First-principles data

1. Hf5NbPd4Al6 (Amm2): r2SCAN crystallographic density D_x 9.072 g/cm^3, ⟨d_NN⟩ 2.744 Å, unit cell dimension a 6.510 Å, cell parameter along the b axis 12.40 Å, c-axis lattice parameter 7.134 Å, mean Hf–neighbor distance (12 nearest neighbors) 2.962 Å
2. CdHg6SeTeS5 (Cm): r2SCAN crystallographic density D_x 7.228 g/cm^3, ⟨d_NN⟩ 2.581 Å, unit cell dimension a 30.54 Å, cell parameter along the b axis 4.278 Å, c-axis lattice parameter 6.036 Å, lattice angle β of the conventional cell 101.3 deg
3. ScBi2Se2S2Cl (Cm): PBEsol crystallographic density D_x 6.332 g/cm^3, ⟨d_NN⟩ 2.702 Å, unit cell dimension a 12.48 Å, cell parameter along the b axis 3.895 Å, c-axis lattice parameter 8.620 Å, lattice angle β of the conventional cell 115.6 deg
4. ordered Hf0.75Ti0.25Se2 (P-3m1): r²SCAN+D3(BJ) crystallographic density D_x 6.923 g/cm^3, ⟨d_NN⟩ 2.613 Å, unit cell dimension a 7.398 Å, c-axis lattice parameter 6.149 Å, mean Hf–neighbor distance (6 nearest neighbors) 2.653 Å, mean Ti–neighbor distance (6 nearest neighbors) 2.584 Å
5. Al2S3 (R-3c): HSE06 crystallographic density D_x 2.921 g/cm^3, ⟨d_NN⟩ 2.369 Å, unit cell dimension a 6.021 Å, c-axis lattice parameter 16.31 Å, mean Al–neighbor distance (6 nearest neighbors) 2.408 Å; vs lab value: density = 2.36 g/cm³ (γ)
6. Sr3MnNi2O9 (P-3m1): r2SCAN crystallographic density D_x 5.813 g/cm^3, ⟨d_NN⟩ 2.052 Å, unit cell dimension a 5.383 Å, c-axis lattice parameter 6.592 Å, mean Ni–neighbor distance (6 nearest neighbors) 1.909 Å, mean Mn–neighbor distance (6 nearest neighbors) 1.892 Å
7. ordered CaZn0.5Cd0.5As (P2/m): HSE06 crystallographic density D_x 4.586 g/cm^3, ⟨d_NN⟩ 2.746 Å, unit cell dimension a 6.921 Å, cell parameter along the b axis 4.265 Å, c-axis lattice parameter 10.19 Å, lattice angle β of the conventional cell 101.0 deg
8. MgZn2Cd3SeSTe4 (Cm): r2SCAN crystallographic density D_x 5.185 g/cm^3, ⟨d_NN⟩ 2.619 Å, unit cell dimension a 19.10 Å, cell parameter along the b axis 4.404 Å, c-axis lattice parameter 8.713 Å, lattice angle β of the conventional cell 103.2 deg
9. IrRuRh3Pt2 (Cm): r2SCAN crystallographic density D_x 16.60 g/cm^3, ⟨d_NN⟩ 2.679 Å, unit cell dimension a 8.608 Å, cell parameter along the b axis 3.834 Å, c-axis lattice parameter 6.078 Å, lattice angle β of the conventional cell 98.17 deg
10. Ag2SiSTe2 (Cmc2_1): HSE06 crystallographic density D_x 5.422 g/cm^3, ⟨d_NN⟩ 2.429 Å, unit cell dimension a 13.24 Å, cell parameter along the b axis 7.423 Å, c-axis lattice parameter 6.619 Å, mean Si–neighbor distance (4 nearest neighbors) 2.356 Å
11. Sc3AlN4 (P-43m): HSE06 crystallographic density D_x 3.392 g/cm^3, ⟨d_NN⟩ 2.000 Å, unit cell dimension a 4.742 Å, mean Al–neighbor distance (4 nearest neighbors) 1.945 Å, mean Sc–neighbor distance (4 nearest neighbors) 2.092 Å
12. LaScAl2O6 (P4/mmm): r2SCAN crystallographic density D_x 5.474 g/cm^3, ⟨d_NN⟩ 1.998 Å, mean La–neighbor distance (12 nearest neighbors) 2.642 Å, mean Sc–neighbor distance (12 nearest neighbors) 2.590 Å